Relaxed structures from a DFT study of Al on Si's site next to O on C's site in SiC (P63mc)

They can include metastable forms and reference structures, such as a clean host or a free molecule. Learned potentials proposed many of the starting structures, and made any amorphous part.

A periodic cell (AlC199OSi199, charge -1), relaxed in r2SCAN:
400
Lattice="15.3894 0 0 -7.6947 13.3276 0 0 0 20.1543" pbc="T T T"
Si 6.155 0.001 0.001
Si 9.233 0.002 0.001
Si -1.541 2.667 -0.001
Si 7.694 2.667 -0.001
Si 10.771 2.667 -0.001
Si -3.079 5.331 0.001
Si -0.001 5.331 0.001
Si -4.618 7.997 -0.001
Si -1.54 7.997 0.004
Si 1.538 7.996 0.001
Si -3.079 10.663 0
Si -0.002 10.662 0.003
Si 3.077 10.663 -0.001
C 3.074 0.002 1.886
C 6.152 0.001 1.89
C 9.23 0.002 1.89
C 12.306 0.002 1.886
C 15.383 0.002 1.884
C 1.534 2.668 1.886
C 4.614 2.667 1.886
C 7.692 2.667 1.889
C 10.769 2.667 1.889
C 13.846 2.668 1.888
C -0.004 5.334 1.89
C 3.075 5.332 1.886
C 6.153 5.331 1.885
C 9.23 5.332 1.888
C 12.308 5.333 1.89
C -1.543 8.001 1.894
C 1.535 7.997 1.89
C 4.612 7.996 1.885
C 7.69 7.994 1.882
C 10.769 7.998 1.889
C -3.083 10.665 1.89
C -0.006 10.663 1.893
C 3.072 10.663 1.888
C 6.147 10.663 1.88
C 9.228 10.662 1.885
Si -0.005 1.779 2.518
Si 3.073 1.781 2.515
Si 6.152 1.778 2.52
Si 9.23 1.778 2.521
Si 12.308 1.779 2.52
Si -1.543 4.445 2.521
Si 1.535 4.445 2.519
Si 4.613 4.444 2.517
Si 7.691 4.444 2.519
Si 10.769 4.444 2.521
Si -3.082 7.11 2.523
Si -0.005 7.111 2.524
Si 3.073 7.108 2.519
Si 6.15 7.107 2.515
Si 9.229 7.11 2.518
Si -4.621 9.775 2.517
Si -1.548 9.778 2.529
Si 1.533 9.774 2.522
Si 4.61 9.773 2.515
Si 7.683 9.772 2.505
Si -6.162 12.443 2.513
Si -3.083 12.441 2.521
Si -0.003 12.44 2.522
Si 3.073 12.44 2.52
Si 6.15 12.44 2.515
C -0.007 1.78 4.411
C 3.07 1.785 4.406
C 6.151 1.778 4.413
C 9.229 1.778 4.416
C 12.306 1.779 4.414
C -1.545 4.446 4.416
C 1.532 4.448 4.412
C 4.611 4.445 4.41
C 7.69 4.444 4.414
C 10.768 4.445 4.416
C -3.083 7.112 4.417
C -0.01 7.114 4.418
C 3.07 7.109 4.413
C 6.147 7.107 4.41
C 9.228 7.111 4.413
C -4.627 9.776 4.412
C -1.556 9.783 4.431
C 1.528 9.775 4.415
C 4.604 9.772 4.408
C 7.671 9.768 4.392
C -6.166 12.442 4.404
C -3.086 12.444 4.416
C -0.004 12.44 4.413
C 3.071 12.439 4.413
C 6.146 12.439 4.408
Si 3.068 0.013 5.028
Si 6.154 0 5.041
Si 9.228 0 5.041
Si 12.304 0.001 5.038
Si 15.379 0.002 5.034
Si 1.531 2.671 5.038
Si 4.611 2.669 5.036
Si 7.69 2.666 5.041
Si 10.768 2.668 5.041
Si 13.845 2.668 5.041
Si -0.007 5.336 5.042
Si 3.072 5.332 5.039
Si 6.15 5.331 5.037
Si 9.229 5.334 5.039
Si 12.307 5.335 5.042
Si -1.548 8.003 5.05
Si 1.531 7.999 5.042
Si 4.608 7.996 5.036
Si 7.683 7.996 5.03
Si 10.768 8 5.04
Si -0.009 10.666 5.047
Si 3.067 10.662 5.038
Si 6.139 10.662 5.029
Si 9.205 10.655 5
Si -3.099 10.674 5.057
C 3.064 0.02 6.912
C 9.23 0 6.928
C 12.302 0.002 6.925
C 15.374 0.001 6.916
C 1.528 2.675 6.918
C 4.611 2.669 6.916
C 7.691 2.667 6.927
C 10.768 2.67 6.928
C 13.844 2.67 6.927
C -3.082 5.338 6.93
C -0.008 5.34 6.928
C 3.072 5.331 6.926
C 6.151 5.331 6.924
C 9.23 5.336 6.927
C -4.62 8.003 6.927
C -1.551 8.011 6.936
C 1.532 7.998 6.928
C 4.608 7.995 6.924
C 7.681 7.996 6.918
C 9.18 10.644 6.867
C -0.014 10.664 6.931
C 3.065 10.661 6.924
C 6.13 10.66 6.915
C -1.536 13.325 6.919
C -3.126 10.689 6.976
Si 9.222 8.883 7.531
Si -4.721 11.574 7.45
Si 7.659 11.554 7.545
Si 1.513 0.903 7.575
Si 4.628 0.891 7.558
Si 7.693 0.889 7.565
Si 10.766 0.891 7.561
Si 13.84 0.892 7.56
Si 3.072 3.55 7.557
Si -0.005 3.562 7.563
Si 6.15 3.553 7.56
Si 9.229 3.558 7.56
Si 12.307 3.56 7.561
Si -1.544 6.231 7.568
Si 1.535 6.221 7.561
Si 4.611 6.218 7.557
Si 7.688 6.221 7.555
Si 10.769 6.227 7.561
Si -3.089 8.901 7.59
Si -0.006 8.89 7.567
Si 3.07 8.885 7.559
Si 6.143 8.887 7.553
Si -1.545 11.56 7.587
Si 1.531 11.551 7.566
Si 4.599 11.552 7.556
O -5.22 11.727 9.078
C 1.47 0.925 9.43
C 4.69 0.898 9.409
C 3.078 3.544 9.45
C 7.698 6.232 9.449
C 6.148 8.886 9.449
C 9.242 8.911 9.428
C 7.617 11.554 9.443
C 7.718 0.895 9.457
C 10.771 0.896 9.454
C 13.824 0.897 9.452
C -0.008 3.57 9.455
C 6.16 3.562 9.453
C 9.235 3.566 9.454
C 12.307 3.566 9.455
C -1.536 6.227 9.46
C 1.542 6.216 9.455
C 4.616 6.216 9.452
C 10.773 6.24 9.455
C -3.061 8.896 9.474
C 0.011 8.884 9.46
C 3.08 8.883 9.454
C -1.453 11.56 9.463
C 1.561 11.551 9.459
C 4.598 11.554 9.45
Si 9.143 10.669 10.025
Si -0.013 0.022 10.062
Si 6.17 0.003 10.069
Si 9.241 0.001 10.078
Si 12.302 0.005 10.075
Si 4.621 2.637 10.062
Si -1.543 2.674 10.073
Si 1.528 2.651 10.068
Si 7.698 2.669 10.074
Si 10.772 2.673 10.075
Si -3.076 5.344 10.077
Si -0.002 5.334 10.078
Si 3.079 5.318 10.074
Si 6.159 5.332 10.074
Si 9.238 5.343 10.075
Si -4.602 8.025 10.076
Si -1.536 8.012 10.088
Si 1.543 7.992 10.079
Si 4.615 7.991 10.074
Si 7.696 8.009 10.068
Si 0.026 10.659 10.088
Si 3.08 10.662 10.079
Si 6.119 10.664 10.076
Al -4.596 13.256 10.05
Si -2.989 10.699 10.187
C -6.128 10.686 11.913
C -0.001 0 11.962
C 9.239 -0.001 11.97
C 12.311 0 11.966
C -1.538 2.667 11.965
C 1.544 2.658 11.965
C 4.621 2.655 11.96
C 7.699 2.666 11.966
C 10.774 2.669 11.966
C -3.075 5.336 11.968
C 0.007 5.327 11.969
C 3.083 5.324 11.964
C 6.161 5.332 11.964
C 9.238 5.337 11.965
C -4.61 8.008 11.965
C -1.523 7.99 11.979
C 1.548 7.992 11.971
C 4.622 7.994 11.965
C 7.704 8.003 11.957
C 0.023 10.656 11.981
C 3.089 10.659 11.97
C 6.157 10.662 11.964
C -4.61 13.301 12.032
C -1.534 13.321 11.969
C -3.013 10.635 12.071
Si 3.083 1.747 12.586
Si 0.005 1.774 12.591
Si 6.157 1.768 12.592
Si 9.236 1.776 12.594
Si 12.314 1.778 12.593
Si -1.535 4.443 12.594
Si 1.545 4.43 12.593
Si 4.621 4.43 12.588
Si 7.699 4.442 12.592
Si 10.777 4.446 12.594
Si -3.068 7.115 12.598
Si 0.009 7.1 12.6
Si 3.085 7.101 12.595
Si 6.163 7.109 12.59
Si 9.243 7.115 12.59
Si -4.589 9.789 12.592
Si -1.506 9.759 12.633
Si 1.553 9.771 12.603
Si 4.624 9.771 12.598
Si 7.711 9.786 12.571
Si -3.077 12.429 12.615
Si 0.004 12.435 12.599
Si 3.081 12.438 12.597
Si 6.16 12.443 12.591
Si -6.141 12.452 12.598
C 0.003 1.775 14.492
C 3.083 1.778 14.495
C 6.161 1.774 14.493
C 9.238 1.776 14.493
C 12.314 1.777 14.491
C -1.535 4.442 14.493
C 1.544 4.439 14.492
C 4.623 4.44 14.488
C 7.7 4.442 14.49
C 10.777 4.444 14.492
C -3.071 7.111 14.497
C 0.01 7.101 14.498
C 3.085 7.104 14.493
C 6.163 7.108 14.488
C 9.24 7.109 14.488
C -4.613 9.777 14.494
C -1.507 9.759 14.528
C 1.553 9.769 14.5
C 4.625 9.771 14.494
C 7.707 9.777 14.476
C -6.159 12.432 14.5
C -3.061 12.436 14.517
C 0.007 12.435 14.5
C 3.082 12.437 14.495
C 6.157 12.439 14.49
Si 12.315 0 15.112
Si -1.534 2.664 15.112
Si 1.546 2.661 15.112
Si 4.619 2.662 15.112
Si 7.697 2.664 15.112
Si 10.776 2.666 15.112
Si -3.073 5.333 15.114
Si 0.007 5.326 15.115
Si 3.083 5.326 15.111
Si 6.16 5.329 15.109
Si 9.238 5.332 15.111
Si -4.611 8.001 15.113
Si -1.525 7.991 15.128
Si 1.547 7.992 15.117
Si 4.623 7.994 15.112
Si 7.702 8 15.105
Si -6.149 10.663 15.115
Si -3.061 10.658 15.116
Si 0.015 10.657 15.129
Si 3.086 10.66 15.117
Si 6.164 10.663 15.106
Si -7.691 13.325 15.113
Si -4.61 13.324 15.11
Si -1.532 13.325 15.122
Si 1.542 13.326 15.115
C 0.001 0 17.005
C 3.079 -0.001 17.006
C 6.162 0.001 17.013
C 9.237 0 17.008
C 12.314 0.001 17.004
C -1.538 2.665 17.004
C 1.54 2.664 17.005
C 4.62 2.665 17.005
C 7.698 2.666 17.004
C 10.775 2.666 17.004
C -3.075 5.331 17.006
C 0.002 5.328 17.007
C 3.08 5.329 17.003
C 6.158 5.331 17.001
C 9.236 5.332 17.002
C -4.614 7.996 17.005
C -1.535 7.99 17.017
C 1.542 7.995 17.008
C 4.62 7.995 17.003
C 7.698 7.998 16.998
C -6.153 10.66 17.007
C -3.073 10.658 17.011
C 0.009 10.663 17.018
C 3.082 10.662 17.007
C 6.161 10.662 17
Si 1.541 0.887 17.633
Si 4.619 0.887 17.634
Si 7.698 0.889 17.637
Si 10.775 0.889 17.634
Si 13.852 0.889 17.633
Si 0.002 3.552 17.634
Si 3.08 3.552 17.632
Si 6.158 3.553 17.632
Si 9.235 3.555 17.633
Si 12.313 3.554 17.634
Si -1.536 6.217 17.64
Si 1.541 6.217 17.635
Si 4.619 6.218 17.632
Si 7.696 6.22 17.629
Si 10.775 6.22 17.633
Si -3.074 8.883 17.638
Si 0.003 8.884 17.64
Si 3.081 8.884 17.635
Si 6.159 8.885 17.629
Si 9.237 8.885 17.633
Si -4.613 11.55 17.633
Si -1.535 11.55 17.638
Si 1.543 11.552 17.64
Si 4.62 11.551 17.631
Si 7.698 11.551 17.632
C 1.538 0.889 19.53
C 4.616 0.889 19.531
C 7.695 0.89 19.533
C 10.772 0.89 19.531
C 13.849 0.89 19.53
C -0.002 3.555 19.531
C 3.077 3.554 19.529
C 6.156 3.554 19.529
C 9.233 3.555 19.53
C 12.31 3.555 19.531
C -1.54 6.219 19.536
C 1.538 6.219 19.531
C 4.616 6.219 19.528
C 7.694 6.219 19.526
C 10.772 6.22 19.53
C -3.078 8.885 19.535
C 0 8.885 19.536
C 3.077 8.885 19.531
C 6.155 8.885 19.526
C 9.233 8.884 19.529
C -4.617 11.551 19.531
C -1.539 11.551 19.535
C 1.539 11.552 19.536
C 4.616 11.552 19.528
C 7.693 11.551 19.528
Si 7.693 7.995 20.148
Si 6.153 10.663 20.148
Si -0.002 0.001 20.15
Si 3.077 0.001 20.152
Si 12.31 0.001 20.152
Si 1.537 2.666 20.152
Si 4.616 2.666 20.152
Si 3.077 5.331 20.152
Si 6.155 5.331 20.15
Si 9.233 5.332 20.152
Si 4.616 7.996 20.151
Si -6.157 10.662 20.15
